Computed values

crystal	space group	system	functional	remark	total magnetic moment per atom [μB per atom]
F6MnTl	R-3	-	DFT (PBEsol)	-	0.38
GaLiMn2O4	I-42m	-	HSE06 hybrid DFT	not the ground state	1.25
IrPrPt	Imma	-1% uniaxial strain parallel to [100]	vdW-DF-cx+U+SOC	-	0.67
BaF6NiZn	P312	-	rMS-RPBEl	-	0.22